DFT results

TiVO4 (space group Cmmm), -0.75% isotropic strain within the (100) plane / GGA-PBE / net magnetic moment: 0.17 μB per atom
RhCo (space group R-3m) / PBE+rVV10L / net magnetic moment: 1.12 μB per atom
CaCoP2O7 (space group P-1) / PBE+U / net magnetic moment: 0.00 μB per atom
RuPdCo2Ge4 (space group Pm) / RPBE / net magnetic moment: 0.13 μB per atom
Pd3Fe (space group Pm-3m), using the Ni3Fe cell parameters / revPBE / net magnetic moment: 0.99 μB per atom [measured: unstrained Pd3Fe (Cu3Au type, Pm-3m): saturation moment per atom 1.09 μB (0 K, ordered state)]
CrNiB8 (space group C2/m) / GGA-PBEsol / net magnetic moment: 0.02 μB per atom
CrMoN2 (space group P3m1), using the WMoN2 cell parameters / GGA-PBEsol / net magnetic moment: 0.46 μB per atom
Co3Cu (space group P4/mmm) / GGA-PBEsol / net magnetic moment: 1.17 μB per atom
AuFeOTe (space group Cmme) / GGA-PBE / net magnetic moment: 0.00 μB per atom
CuMoP2S6 (space group C2) / rev-vdW-DF2 / net magnetic moment: 0.30 μB per atom
VSnSe4 (space group P-3m1) / rev-vdW-DF2 / net magnetic moment: 0.18 μB per atom
CsVTeO6 (space group Imma) / PBE+U / net magnetic moment: 0.00 μB per atom